DFT results

Y$_3$Ta$_3$OsIr$_4$PtSb$_6$ (Pmm2, #25) was studied in Meep, on r²SCAN with the gap of HSE06, where its wire-grid polarizer extinction ratio at 365 nm equals 58.9 dB and its transmittance of the wire-grid polariser at a wavelength of 365 nm equals 58 %.
Within Meep, on r²SCAN with the gap of G0W0@r²SCAN, nickel dioxide (NiO$_2$) (C2/m, #12) (gap: G0W0, wavelength: 365, period: 100, width: 30, height: 150) is found to have a wire-grid polarizer extinction ratio at 365 nm of 36.5 dB and a transmittance of the wire-grid polariser at a wavelength of 365 nm of 64 %.
Within Meep, on r²SCAN, Sc$_3$Ru$_4$In (Im-3m, #229) (gap: HSE06, wavelength: 365, period: 100, width: 30, height: 150) is found to have a wire-grid polarizer extinction ratio at 365 nm of 44.5 dB and a transmittance of the wire-grid polariser at a wavelength of 365 nm of 61 %.
Ta3W4GeSi13 (I4mm) was studied in Meep, on r²SCAN+rVV10, where its wire-grid polarizer extinction ratio at 365 nm equals 63.3 dB.
NbPtGa (F-43m, #216) was studied in Meep, on r²SCAN with the gap of HSE06, where its wire-grid polarizer extinction ratio at 365 nm equals 32.8 dB and its transmittance of the wire-grid polariser at a wavelength of 365 nm equals 72 %.
Within Meep, on r²SCAN with the gap of HSE06, LuHf$_3$NiIr$_3$Bi$_4$ (R3m, #160) is found to have a wire-grid polarizer extinction ratio at 365 nm of 46.9 dB and a transmittance of the wire-grid polariser at a wavelength of 365 nm of 59 %.
Within Meep, on r²SCAN+D4, NbGaSi (Cmcm, #63) is found to have a wire-grid polarizer extinction ratio at 365 nm of 50.1 dB and a transmittance of the wire-grid polariser at a wavelength of 365 nm of 59 %.
Within Meep, on r²SCAN, HfTa$_7$Ge$_8$As$_7$Se (Pm, #6) is found to have a wire-grid polarizer extinction ratio at 365 nm of 55.2 dB and a transmittance of the wire-grid polariser at a wavelength of 365 nm of 59 %.
Cu$_2$MgO$_4$ (Pca2$_1$, #29) was studied in Meep, on r²SCAN with the gap of HSE06, where its wire-grid polarizer extinction ratio at 365 nm equals 23.6 dB and its transmittance of the wire-grid polariser at a wavelength of 365 nm equals 68 %.
Ru$_2$ZrSb (I4/mmm, #139) was studied in Meep, on r²SCAN, where its wire-grid polarizer extinction ratio at 365 nm equals 44.2 dB and its transmittance of the wire-grid polariser at a wavelength of 365 nm equals 62 %.
Within Meep, on r²SCAN, Mg24Bi8N7 (Pm-3m) is found to have a wire-grid polarizer extinction ratio at 365 nm of 44.9 dB and a transmittance of the wire-grid polariser at a wavelength of 365 nm of 61 %.
marcasite-type ruthenium ditelluride (Pnnm, #58) was studied in Meep, on r²SCAN with the gap of HSE06, where its wire-grid polarizer extinction ratio at 365 nm equals 53.1 dB and its transmittance of the wire-grid polariser at a wavelength of 365 nm equals 55 %.
Within Meep, on r²SCAN, fluorite-type nickel disilicide is found to have a wire-grid polarizer extinction ratio at 365 nm of 37.4 dB and a transmittance of the wire-grid polariser at a wavelength of 365 nm of 67 %.
W$_2$ReC$_3$ (P6$_3$/mmc, #194) was studied in Meep, on r²SCAN, where its wire-grid polarizer extinction ratio at 365 nm equals 36.4 dB and its transmittance of the wire-grid polariser at a wavelength of 365 nm equals 63 %.
Within Meep, on r²SCAN with the gap of HSE06, Mg$_2$Hf$_3$TiCo$_2$Ni$_4$Sb$_6$ (P3m1, #156) is found to have a wire-grid polarizer extinction ratio at 365 nm of 46.6 dB and a transmittance of the wire-grid polariser at a wavelength of 365 nm of 61 %.
Within Meep, on r²SCAN with the gap of HSE06, Zr3Ru5SiSb2 (P3m1) is found to have a wire-grid polarizer extinction ratio at 365 nm of 54.0 dB and a transmittance of the wire-grid polariser at a wavelength of 365 nm of 56 %.
Within Meep, on r²SCAN+U with the gap of HSE06, YCuO3 (Pnma) is found to have a wire-grid polarizer extinction ratio at 365 nm of 18.2 dB and a transmittance of the wire-grid polariser at a wavelength of 365 nm of 69 %.
OsGaAl (Fdd2, #43) was studied in Meep, on r²SCAN with the gap of HSE06, where its wire-grid polarizer extinction ratio at 365 nm equals 33.4 dB and its transmittance of the wire-grid polariser at a wavelength of 365 nm equals 60 %.
TiW7PdBi (P4/nmm) was studied in Meep, on r²SCAN, where its wire-grid polarizer extinction ratio at 365 nm equals 37.4 dB and its transmittance of the wire-grid polariser at a wavelength of 365 nm equals 64 %.
WNiB (Cmcm, #63) (gap: HSE06, wavelength: 365, period: 100, width: 30, height: 150) was studied in Meep, on PBEsol, where its wire-grid polarizer extinction ratio at 365 nm equals 36.7 dB and its transmittance of the wire-grid polariser at a wavelength of 365 nm equals 66 %.
Mo$_4$ReN$_3$ (P3m1, #156) (gap: HSE06, wavelength: 365, period: 100, width: 30, height: 150) was studied in an index that was given by hand (remark: with an index that was given by hand), where its wire-grid polarizer extinction ratio at 365 nm equals 56.9 dB, its transmittance of the wire-grid polariser at a wavelength of 365 nm equals 58 %, its film refractive index at 365 nm equals 3.99 and its 365 nm k value of the film equals 2.63.
Within Meep, on r²SCAN+U with the gap of HSE06, Ir2WO6 (P42/mnm) is found to have a wire-grid polarizer extinction ratio at 365 nm of 13.6 dB and a transmittance of the wire-grid polariser at a wavelength of 365 nm of 62 %.
Co$_5$B$_{16}$ (Pmma, #51) was studied in Meep, on r²SCAN, where its wire-grid polarizer extinction ratio at 365 nm equals 25.1 dB and its transmittance of the wire-grid polariser at a wavelength of 365 nm equals 66 %.
W12Si23Bi4As (P4/nmm) (gap: HSE06, wavelength: 365, period: 100, width: 30, height: 150) was studied in Meep, on r²SCAN, where its wire-grid polarizer extinction ratio at 365 nm equals 54.0 dB and its transmittance of the wire-grid polariser at a wavelength of 365 nm equals 59 %.